Within DFT-r2SCAN, ZrSnS3 (Pnma) is found to have a bulk modulus of 23 GPa. Within DFT (LDA), YTa3N6 (P21/m) is found to have a bulk modulus of 273 GPa. HgCd<sub>2</sub>S<sub>3</sub> (No. 9) was studied in r2SCAN+rVV10, where its bulk modulus equals 63 GPa. Ga<sub>2</sub>SiSe (No. 33) was studied in DFT-r2SCAN, where its bulk modulus equals 63 GPa. HfTi<sub>3</sub>N (No. 31) was studied in DFT-r2SCAN, where its bulk modulus equals 144 GPa. Within r2SCAN+U, CrVMoO7 (P-1) is found to have a bulk modulus of 87 GPa. Within DFT-r2SCAN, BaPdTeO<sub>6</sub> (No. 149) is found to have a bulk modulus of 100 GPa. Within r2SCAN+rVV10, Hf<sub>3</sub>O (No. 167) is found to have a bulk modulus of 162 GPa. TiFe6Ga6 (Immm) was studied in DFT-r2SCAN, where its bulk modulus equals 128 GPa. HfTi2N4 (Cmcm) was studied in DFT-PBEsol, where its bulk modulus equals 270 GPa. Within DFT-PBEsol, ScGe<sub>3</sub> (No. 63) is found to have a bulk modulus of 89 GPa. Within r2SCAN+rVV10, Ba<sub>2</sub>CdTe<sub>3</sub> (No. 62) is found to have a bulk modulus of 33 GPa. Within DFT-r2SCAN, Cs<sub>8</sub>Cd<sub>7</sub>In<sub>8</sub>WF<sub>48</sub> (No. 8) is found to have a bulk modulus of 33 GPa. Within DFT-r2SCAN, V<sub>3</sub>C (No. 20) is found to have a bulk modulus of 228 GPa. Within r2SCAN+rVV10, half-Heusler MgCuSb (No. 216) is found to have a bulk modulus of 78 GPa. Within DFT-r2SCAN, Sc<sub>2</sub>Ir<sub>2</sub>Al (No. 71) is found to have a bulk modulus of 154 GPa. Within DFT-r2SCAN, Sc10In3Sb3 (P-62m) is found to have a bulk modulus of 75 GPa. Ra2IrO5 (Pnma) was studied in r2SCAN+rVV10, where its bulk modulus equals 92 GPa. Within r2SCAN+rVV10, SrAcBi<sub>6</sub> (No. 123) is found to have a bulk modulus of 52 GPa. Ni<sub>6</sub>GaSi (No. 123) was studied in DFT-r2SCAN, where its bulk modulus equals 220 GPa. Ca<sub>3</sub>MgSe<sub>4</sub> (No. 65) was studied in r2SCAN+rVV10, where its bulk modulus equals 57 GPa. Within DFT-r2SCAN, Hf6ON (R-3) is found to have a bulk modulus of 159 GPa. AlB2-type YB<sub>2</sub> was studied in DFT-r2SCAN, where its bulk modulus equals 167 GPa. W<sub>2</sub>Ni<sub>3</sub>Si Laves phase was studied in DFT-r2SCAN, where its bulk modulus equals 288 GPa. Within DFT-r2SCAN, Cu<sub>2</sub>CdSnTe<sub>2</sub>S<sub>2</sub> (No. 42) is found to have a bulk modulus of 57 GPa. V2WMo (F-43m) was studied in DFT-r2SCAN, where its bulk modulus equals 245 GPa. ScNb<sub>3</sub>N<sub>4</sub> (No. 221) was studied in DFT-r2SCAN, where its bulk modulus equals 300 GPa. Ni<sub>8</sub>Co<sub>3</sub>Sn(PO<sub>4</sub>)<sub>8</sub> (No. 1) was studied in r2SCAN+U, where its bulk modulus equals 99 GPa. Within DFT-r2SCAN, Sc<sub>2</sub>TiN (No. 71) is found to have a bulk modulus of 107 GPa. Within r2SCAN+rVV10, MgZnSi<sub>2</sub>As<sub>4</sub> (No. 82) is found to have a bulk modulus of 73 GPa. CoPt<sub>5</sub> (No. 65) was studied in DFT-r2SCAN, where its bulk modulus equals 250 GPa. BiScS<sub>2</sub> (No. 15) was studied in r2SCAN+rVV10, where its bulk modulus equals 68 GPa.